DFT results

According to r²SCAN+D3(BJ), CdI2-type VI2 (space group P-3m1) (-3% uniaxial strain along [1-100]) has a largest spin moment on one atom of 2.801 μB, an energy relative to the unstrained cell of 5.177 meV/atom and a uniaxial stress, positive in tension of -1.701 GPa.

At the SevenNet-l3i5 (machine-learned potential) level, LiLuZn (space group P-62m) shows a volume of 20.1 Å³/atom.

According to hybrid DFT (HSE06), tetragonal ordered MnIn₀.₅Al₀.₅ (space group No. 123) (remark: doubtful) has a volume of 18.0 Å³/atom.

At the DFT (r2SCAN) level, Hf3FeAl4 (space group P4/mmm) shows a lowest optical phonon at the zone centre (negative if imaginary) of 71.02 cm⁻¹.

At the r²SCAN+SOC level, orthorhombic Mo3 Rh5 (space group No. 38) shows a density of states within about 0.4 eV of the Fermi level of 0.756 states/eV per atom.

At the DFT (LDA) level, tetragonal ordered WNbGe₀.₅Si₃.₅ (space group No. 99) shows a density of states within about 0.4 eV of the Fermi level of 0.251 states/eV per atom.

At the DFT (r2SCAN) level, tetragonal Ba1 Ga3 Mg1 (space group No. 119) shows a volume of 23.7 Å³/atom.

At the vdW-DF3-opt2 level, CaGeTe2 (space group P4/mmm) shows a mean electron mass of 0.10 m_e.

According to DFT (r2SCAN), Ag3TaSSe3 (space group R3m) (-2.25% biaxial strain in the (0001) plane) has an energy relative to the unstrained cell of 2.569 meV/atom and a mean in-plane stress, positive in tension of -0.618 GPa.

At the hybrid DFT (HSE06) level, tetragonal Ba2 La1 Nb1 O6 (space group No. 87) shows a calculated smallest direct gap of 4.730 eV.

At the EAM (force field) level, cubic Cu1 Mo2 Ti1 (space group No. 216) shows a bulk modulus of 150 GPa.

At the optPBE-vdW level, NbAs2 (space group C2/m) (+1.5% biaxial strain in the (001) plane, other dimensions held) shows an energy relative to the unstrained cell of 7.216 meV/atom and a mean in-plane stress, positive in tension of 4.141 GPa.